DFT results

## ZnMgSrGe2 (100) (space group I-4m2, no. 119), t_film = 6.6 Å
r2SCAN+SOC results
remark: doubtful
D(E) averaged from about 0.2 eV below to about 0.2 eV above EF: 0.436 states/eV per atom

## AgHfGe2 (space group P4/nmm, no. 129)
r2SCAN results
D(E) averaged from about 0.2 eV below to about 0.2 eV above EF: 0.383 states/eV per atom

## CuIrZr (100) (space group Cmcm, no. 63), t_film = 8.4 Å
HSE06 results
D(E) averaged from about 0.2 eV below to about 0.2 eV above EF: 0.458 states/eV per atom

## Hf4CN3 (space group P4/mmm), (110) surface, 9.1 Å film
HSE12s results
D(E) averaged from about 0.2 eV below to about 0.2 eV above EF: 0.222 states/eV per atom

## LaScAl2 (space group P4/mmm), (110) surface, 12.5 Å film
PBEsol results
D(E) averaged from about 0.2 eV below to about 0.2 eV above EF: 0.726 states/eV per atom

## Ti6C5 (110) (space group C2/m, no. 12), t_film = 8.7 Å
vdW-DF3-opt1 results
D(E) averaged from about 0.2 eV below to about 0.2 eV above EF: 0.444 states/eV per atom

## AlZnIr2 (110) (space group Fm-3m, no. 225), t_film = 10.6 Å
LDA results
remark: doubtful
D(E) averaged from about 0.2 eV below to about 0.2 eV above EF: 0.527 states/eV per atom

## Pd2B (001) (space group Pnnm, no. 58), t_film = 7.8 Å
BEEF-vdW results
D(E) averaged from about 0.2 eV below to about 0.2 eV above EF: 0.424 states/eV per atom